Calculated properties

PET-OMat-S (machine-learned potential) run on Ag3Cu4 [I4/mmm], -2% biaxial strain in the (001) plane finished: atomic volume = 14.3 A^3/atom
TM run on ordered Ga0.5Al0.5As0.25Sb0.75 [C2] (remark: doubtful: the cell isn't fully relaxed) finished: atomic volume = 27.0 A^3/atom
DFT-PBEsol run on Zr3VIn2C2 [P3m1] finished: atomic volume = 16.7 A^3/atom
DFT-r2SCAN run on ordered Hf0.75Zr0.25PdGe [Cm], -1% uniaxial strain along [100] finished: atomic volume = 17.4 A^3/atom